Calculated properties

[PBEsol+DMFT] AlI6Rh (space group #5): largest lasting moment of a d shell in the paramagnet = 0.000 μB, largest instantaneous moment of a d shell = 1.119 μB
[PBEsol+DMFT] Hf2MoSb (space group #123): largest lasting moment of a d shell in the paramagnet = 0.073 μB, largest instantaneous moment of a d shell = 1.643 μB, mass enhancement of the quasiparticles = 1.034
[PBEsol+DMFT] TaWVC3 (space group R3): largest lasting moment of a d shell in the paramagnet = 0.255 μB, largest instantaneous moment of a d shell = 1.757 μB, mass enhancement of the quasiparticles = 1.109
[PBEsol+DMFT] TiNb2 (space group Cmmm): largest lasting moment of a d shell in the paramagnet = 0.239 μB, largest instantaneous moment of a d shell = 1.777 μB, mass enhancement of the quasiparticles = 1.170